First-principles data

YAgSn (space group P6_3mc); r2SCAN (remark: metallic, and in good metals electrons carry most of the heat); electron thermal conductivity ke at 300 K (WF law) 23 W/(m K); ratio of bulk to shear moduli (K/G) 1.70; compressional wave velocity 4.35 km/s; shear wave velocity 2.49 km/s; average sound velocity 2.77 km/s; TD 287 K; minimum lattice thermal conductivity 0.63 W/(m K)
Sc2TeS (space group P6_3/mmc); r2SCAN (remark: metallic, and in good metals electrons carry most of the heat); electronic contribution to the thermal conductivity (WF law, PBEsol, 300 K) 26 W/(m K); ratio of bulk to shear moduli (K/G) 1.69; compressional wave velocity 5.61 km/s; shear wave velocity 3.22 km/s; average sound velocity 3.58 km/s; TD 386 K; minimum lattice thermal conductivity 0.88 W/(m K)
ZnIn2 (space group I4/mcm); r2SCAN (remark: metallic, and in good metals electrons carry most of the heat); electron thermal conductivity ke at 300 K (WF law) 58 W/(m K); ratio of bulk to shear moduli (K/G) 5.12; compressional wave velocity 2.92 km/s; shear wave velocity 1.15 km/s; average sound velocity 1.30 km/s; TD 138 K; minimum lattice thermal conductivity 0.37 W/(m K)
Nb4AlC2P (space group P-6m2); r2SCAN (remark: metallic, and in good metals electrons carry most of the heat); electron thermal conductivity ke at 300 K (WF law) 28 W/(m K); ratio of bulk to shear moduli (K/G) 1.57; compressional wave velocity 7.40 km/s; shear wave velocity 4.34 km/s; average sound velocity 4.81 km/s; TD 592 K; minimum lattice thermal conductivity 1.5 W/(m K)
SrAg2GaGe (space group I4mm); r2SCAN (remark: metallic, and in good metals electrons carry most of the heat); electron thermal conductivity ke at 300 K (WF law) 44 W/(m K); ratio of bulk to shear moduli (K/G) 2.22; compressional wave velocity 3.94 km/s; shear wave velocity 2.09 km/s; average sound velocity 2.33 km/s; TD 249 K; minimum lattice thermal conductivity 0.58 W/(m K)
MgPdZn2 (space group I4/mmm); r2SCAN (remark: metallic, and in good metals electrons carry most of the heat); electron thermal conductivity ke at 300 K (WF law) 96 W/(m K); ratio of bulk to shear moduli (K/G) 2.44; compressional wave velocity 4.73 km/s; shear wave velocity 2.43 km/s; average sound velocity 2.73 km/s; TD 331 K; minimum lattice thermal conductivity 0.89 W/(m K)
BaY2Ag3 (space group P4/mmm); r2SCAN (remark: metallic, and in good metals electrons carry most of the heat); electron thermal conductivity ke at 300 K (WF law) 25 W/(m K); ratio of bulk to shear moduli (K/G) 2.57; compressional wave velocity 3.42 km/s; shear wave velocity 1.73 km/s; average sound velocity 1.94 km/s; TD 193 K; minimum lattice thermal conductivity 0.43 W/(m K)
CoAlSi (space group F-43m); r2SCAN (remark: metallic, and in good metals electrons carry most of the heat); electron thermal conductivity ke at 300 K (WF law) 41 W/(m K); ratio of bulk to shear moduli (K/G) 2.59; compressional wave velocity 7.19 km/s; shear wave velocity 3.63 km/s; average sound velocity 4.07 km/s; TD 509 K; minimum lattice thermal conductivity 1.4 W/(m K)
Au5In (space group R32); r2SCAN (remark: metallic, and in good metals electrons carry most of the heat); electron thermal conductivity ke at 300 K (WF law) 75 W/(m K); ratio of bulk to shear moduli (K/G) 7.51; compressional wave velocity 3.10 km/s; shear wave velocity 1.04 km/s; average sound velocity 1.19 km/s; TD 135 K; minimum lattice thermal conductivity 0.42 W/(m K)
Ti4AlSn (space group C2/m); r2SCAN (remark: metallic, and in good metals electrons carry most of the heat); electron thermal conductivity ke at 300 K (WF law) 25 W/(m K); ratio of bulk to shear moduli (K/G) 1.76; compressional wave velocity 6.34 km/s; shear wave velocity 3.60 km/s; average sound velocity 4.00 km/s; TD 460 K; minimum lattice thermal conductivity 1.1 W/(m K)
Ca4MgAg (space group P4/mmm); r2SCAN (remark: metallic, and in good metals electrons carry most of the heat); electron thermal conductivity ke at 300 K (WF law) 53 W/(m K); ratio of bulk to shear moduli (K/G) 1.97; compressional wave velocity 4.12 km/s; shear wave velocity 2.27 km/s; average sound velocity 2.52 km/s; TD 234 K; minimum lattice thermal conductivity 0.47 W/(m K)
TmCu2Ge2 (space group I4/mmm); r2SCAN (remark: metallic, and in good metals electrons carry most of the heat); electron thermal conductivity ke at 300 K (WF law) 55 W/(m K); ratio of bulk to shear moduli (K/G) 1.90; compressional wave velocity 4.66 km/s; shear wave velocity 2.59 km/s; average sound velocity 2.89 km/s; TD 339 K; minimum lattice thermal conductivity 0.85 W/(m K)
Zr3ZnO (space group Cmcm); r2SCAN (remark: metallic, and in good metals electrons carry most of the heat); electron thermal conductivity ke at 300 K (WF law) 13 W/(m K); ratio of bulk to shear moduli (K/G) 1.76; compressional wave velocity 6.01 km/s; shear wave velocity 3.42 km/s; average sound velocity 3.80 km/s; TD 440 K; minimum lattice thermal conductivity 1.1 W/(m K)
breithauptite (NiSb) (space group P6_3/mmc); r2SCAN (remark: metallic, and in good metals electrons carry most of the heat); electron thermal conductivity ke at 300 K (WF law) 88 W/(m K); ratio of bulk to shear moduli (K/G) 2.12; compressional wave velocity 4.83 km/s; shear wave velocity 2.60 km/s; average sound velocity 2.90 km/s; TD 335 K; minimum lattice thermal conductivity 0.84 W/(m K)
Cu2TiGa (space group Fm-3m); r2SCAN (remark: metallic, and in good metals electrons carry most of the heat); electron thermal conductivity ke at 300 K (WF law) 40 W/(m K); ratio of bulk to shear moduli (K/G) 2.88; compressional wave velocity 5.38 km/s; shear wave velocity 2.62 km/s; average sound velocity 2.94 km/s; TD 370 K; minimum lattice thermal conductivity 1.1 W/(m K)
LaNiCu4 (space group P-6m2); r2SCAN (remark: metallic, and in good metals electrons carry most of the heat); electron thermal conductivity ke at 300 K (WF law) 34 W/(m K); ratio of bulk to shear moduli (K/G) 2.84; compressional wave velocity 4.57 km/s; shear wave velocity 2.24 km/s; average sound velocity 2.51 km/s; TD 302 K; minimum lattice thermal conductivity 0.82 W/(m K) [measured: LaNiCu4 (Haucke compound, P6/mmm): Debye temperature = 295 K (polycrystal, calorimetric, low-temperature calorimetry)]
SrPd3Au2 (space group P6/mmm); r2SCAN (remark: metallic, and in good metals electrons carry most of the heat); electron thermal conductivity ke at 300 K (WF law) 45 W/(m K); ratio of bulk to shear moduli (K/G) 2.50; compressional wave velocity 3.93 km/s; shear wave velocity 2.01 km/s; average sound velocity 2.25 km/s; TD 248 K; minimum lattice thermal conductivity 0.61 W/(m K)
SrLa2Se3 (space group P-3m1); r2SCAN+rVV10 (remark: metallic, and in good metals electrons carry most of the heat); κe at 300 K (Wiedemann–Franz, r2SCAN) 13 W/(m K); ratio of bulk to shear moduli (K/G) 1.83; compressional wave velocity 4.35 km/s; shear wave velocity 2.45 km/s; average sound velocity 2.72 km/s; TD 265 K; minimum lattice thermal conductivity 0.55 W/(m K)
B11 TiAg (space group P4/nmm); r2SCAN (remark: metallic, and in good metals electrons carry most of the heat); electron thermal conductivity ke at 300 K (WF law) 71 W/(m K); ratio of bulk to shear moduli (K/G) 2.44; compressional wave velocity 4.85 km/s; shear wave velocity 2.50 km/s; average sound velocity 2.79 km/s; TD 323 K; minimum lattice thermal conductivity 0.82 W/(m K)
Sc5Se6 (space group C2/m); r2SCAN (remark: metallic, and in good metals electrons carry most of the heat); electron thermal conductivity ke at 300 K (WF law) 21 W/(m K); ratio of bulk to shear moduli (K/G) 1.48; compressional wave velocity 5.30 km/s; shear wave velocity 3.16 km/s; average sound velocity 3.50 km/s; TD 373 K; minimum lattice thermal conductivity 0.83 W/(m K)
LaMg2Pt2 (space group I4/mmm); r2SCAN (remark: metallic, and in good metals electrons carry most of the heat); electron thermal conductivity ke at 300 K (WF law) 54 W/(m K); ratio of bulk to shear moduli (K/G) 3.93; compressional wave velocity 3.67 km/s; shear wave velocity 1.60 km/s; average sound velocity 1.81 km/s; TD 195 K; minimum lattice thermal conductivity 0.50 W/(m K)
Y2MgZn (space group P4/mmm); r2SCAN (remark: metallic, and in good metals electrons carry most of the heat); electron thermal conductivity ke at 300 K (WF law) 10 W/(m K); ratio of bulk to shear moduli (K/G) 1.86; compressional wave velocity 4.45 km/s; shear wave velocity 2.49 km/s; average sound velocity 2.77 km/s; TD 282 K; minimum lattice thermal conductivity 0.61 W/(m K)
SrRu2GeAs (space group I4mm); r2SCAN (remark: metallic, and in good metals electrons carry most of the heat); electron thermal conductivity ke at 300 K (WF law) 29 W/(m K); ratio of bulk to shear moduli (K/G) 1.50; compressional wave velocity 4.72 km/s; shear wave velocity 2.80 km/s; average sound velocity 3.10 km/s; TD 345 K; minimum lattice thermal conductivity 0.80 W/(m K)
ZrNb3Al2C2 (space group P3m1); r2SCAN (remark: metallic, and in good metals electrons carry most of the heat); electron thermal conductivity ke at 300 K (WF law) 24 W/(m K); ratio of bulk to shear moduli (K/G) 1.47; compressional wave velocity 7.28 km/s; shear wave velocity 4.34 km/s; average sound velocity 4.81 km/s; TD 578 K; minimum lattice thermal conductivity 1.5 W/(m K)